Simulation summary

[ωB97M-V//r2SCAN+rVV10] amorphous HfO2 surface with an OH density of 6.7 nm⁻², etch step *Hf + *OH + HCl(g) → *Hf-Cl + H2O(g) (HCl turning OH into H2O), A = 1.19 nm² per surface cell (remark: not checked against measurements; a better way to the gas may need less; one patch of a glass that a learned potential made): ΔE_des of the gaseous product = 1.19 eV